DFT results

| formula | symmetry | case | method | remark | surface energy γ [J m-2] |
|---|---|---|---|---|---|
| trigonal HfTi3As2P2 | P3m1, #156 | (11-20) slab, 7.1 Å film | r2SCAN | - | 1.70 |
| tetragonal Rh5Pt2 | I4/mmm, #139 | (001) slab, 13.4 Å film | r2SCAN | - | 1.83 |
| monoclinic Ta5Mo2 | C2/m, #12 | (001) slab, 7.2 Å film | optB88-vdW | doubtful: it includes the strain energy of another functional's geometry | 3.15 |
| orthorhombic TlTaSe3 | Pnma, #62 | (001) slab, 7.4 Å film | r2SCAN+D3(BJ)-ATM | - | 0.24 |